Simulation summary

α-Al₂O₃, defect pair of Mg at the Al position and Si at the Al position, charge -1, spin 1/2, about C1 symmetry, nucleus: O with 3 Al at 1.79 to 1.92 Å, 2.32 Å from the atom with the most spin
functional: r2SCAN on HSE06 geometries
remark: this charge is never the stable one
electric quadrupole interaction constant eQV_zz/h of O-17: 2.20 MHz
Voronoi spin population of the atom: 0.080 electrons

MgO [Fm-3m], N on O's site next to Na on Mg's site, charge +1, spin 1/2, about Cs symmetry, nucleus: O with 6 Mg at 2.09 to 2.15 Å, 2.71 Å from the atom with the most spin, mean of 2 alike
functional: PBEsol on HSE06 geometries
remark: this charge is never the stable one; the sign means little, as η is near 1
electric quadrupole interaction constant eQV_zz/h of O-17: -0.68 MHz

zircon-type HfSiO₄, defect pair of a Si antisite on the Hf site and a Si antisite on the Hf site, charge +2, spin 1, about C1 symmetry, nucleus: O with 1 Si at 1.70 Å and 1 Hf at 2.36 Å, with the most spin
functional: r2SCAN on HSE06 geometries
electric quadrupole interaction constant eQV_zz/h of O-17: -13.6 MHz
Voronoi spin population of the atom: 0.829 electrons

HfZrO4 [Pc], Al on Zr's site next to Ta on Hf's site, polar orthorhombic phase, Hf and Zr in alternate (001) planes, charge +1, spin 1/2, about C1 symmetry, nucleus: O with 1 Al at 1.98 Å, 1 Zr at 2.04 Å and 1 Hf at 2.15 Å, 2.43 Å from the atom with the most spin
functional: r2SCAN on HSE06 geometries
remark: a lower, rearranged state exists
electric quadrupole interaction constant eQV_zz/h of O-17: -1.77 MHz
Voronoi spin population of the atom: 0.154 electrons

hexagonal La2O3 [P-3m1], Mn on La's site, charge -1, spin 5/2, about C3v symmetry, nucleus: O with 1 Mn at 2.08 Å and 3 La at 2.41 to 2.48 Å, 2.08 Å from the atom with the most spin, mean of 3 alike
functional: r2SCAN on HSE06 geometries
electric quadrupole interaction constant eQV_zz/h of O-17: -1.63 MHz
Voronoi spin population of the atom: 0.074 electrons

monoclinic ZrO₂, defect pair of F at the O position and N at the O position, charge +1, spin 1/2, on the O site with 3 Zr at a mean 2.09 Å and the O site with 3 Zr at a mean 2.09 Å, about C1 symmetry, nucleus: O with 3 Zr at 2.04 to 2.18 Å, 2.73 Å from the atom with the most spin
functional: DD-PBE0 on HSE06 geometries
remark: this charge is never the stable one; the sign means little, as η is near 1
electric quadrupole interaction constant eQV_zz/h of O-17: -0.77 MHz

m-HfO₂, defect pair of S at the O position and Ti at the Hf position, charge -2, spin 1, on the O site with 3 Hf at a mean 2.08 Å, about C1 symmetry, nucleus: O with 3 Hf at 2.10 to 2.15 Å and 1 Ti at 2.22 Å, 2.22 Å from the atom with the most spin
functional: r2SCAN on HSE06 geometries
remark: the sign means little, as η is near 1
electric quadrupole interaction constant eQV_zz/h of O-17: 0.62 MHz

tetragonal SrTiO₃ [I4/mcm, #140], Cr at the Ti position, charge 0, spin 1, about C1 symmetry, nucleus: O with 1 Cr at 1.81 Å, 1 Ti at 2.12 Å and 2 Sr at 2.63 to 2.67 Å, 1.81 Å from the atom with the most spin
functional: r2SCAN on HSE06 geometries
remark: some of the distortion may be the host's own; the sign means little, as η is near 1
electric quadrupole interaction constant eQV_zz/h of O-17: 3.14 MHz

cubic Y₂O₃ [Ia3̄, #206], defect pair of Ca at the Y position and F at the O position, charge -1, spin 1/2, on the Y site with 6 O at a mean 2.28 Å, about C1 symmetry, nucleus: O with 4 Y at 2.21 to 2.28 Å, 2.25 Å from the atom with the most spin
functional: r2SCAN on HSE06 geometries
remark: the sign means little, as η is near 1
electric quadrupole interaction constant eQV_zz/h of O-17: 0.89 MHz

cassiterite (SnO₂), Mo at the Sn position, charge 0, spin 1, about C2h symmetry, nucleus: O with 2 Sn at 2.05 to 2.06 Å and 1 Mo at 2.06 Å, 2.06 Å from the atom with the most spin, mean of 2 alike
functional: r2SCAN on HSE06 geometries
electric quadrupole interaction constant eQV_zz/h of O-17: 5.35 MHz
Voronoi spin population of the atom: 0.067 electrons

tetragonal ZrSiO₄ [I4₁/amd, #141], defect pair of Y at the Zr position and an O monovacancy, charge 0, spin 1/2, about Cs symmetry, nucleus: O with 1 Si at 1.63 Å and 2 Zr at 2.13 to 2.32 Å, 3.31 Å from the atom with the most spin, mean of 2 alike
functional: HSE06 hybrid DFT
remark: this charge is never the stable one; the sign means little, as η is near 1
electric quadrupole interaction constant eQV_zz/h of O-17: -2.94 MHz
EFG asymmetry parameter η: 0.92

alpha-quartz GeO2 [P3121], F on O's site next to interstitial H, charge +1, spin 1/2, about C1 symmetry, nucleus: O with 2 Ge at 1.77 to 1.78 Å, 2.42 Å from the atom with the most spin
functional: PBEsol on HSE06 geometries
remark: this charge is never the stable one; the sign means little, as η is near 1
electric quadrupole interaction constant eQV_zz/h of O-17: 6.53 MHz

alpha-quartz SiO₂ [P3₂21, #154], defect pair of Zr at the Si position and Zr at the Si position, charge +1, spin 1/2, about C1 symmetry, nucleus: O with 1 Si at 1.62 Å and 1 Zr at 1.93 Å, 2.47 Å from the atom with the most spin
functional: r2SCAN on HSE06 geometries
electric quadrupole interaction constant eQV_zz/h of O-17: -2.31 MHz
Voronoi spin population of the atom: 0.086 electrons

monoclinic Ga₂O₃, Be at the Ga position, charge 0, spin 1/2, on the Ga site with 4 O at a mean 1.84 Å, about Cs symmetry, nucleus: O with 1 Be at 1.98 Å and 2 Ga at 2.09 Å, with the most spin
functional: r2SCAN on HSE06 geometries
electric quadrupole interaction constant eQV_zz/h of O-17: -12.7 MHz
Voronoi spin population of the atom: 0.845 electrons

rutile TiO₂ [P4₂/mnm, #136], Mo at the Ti position, charge 0, spin 1, about C2h symmetry, nucleus: O with 2 Ti at 1.89 to 1.95 Å and 1 Mo at 2.05 Å, 2.05 Å from the atom with the most spin, mean of 2 alike
functional: HSE06 hybrid DFT
remark: the sign means little, as η is near 1
electric quadrupole interaction constant eQV_zz/h of O-17: 2.16 MHz
EFG asymmetry parameter η: 0.95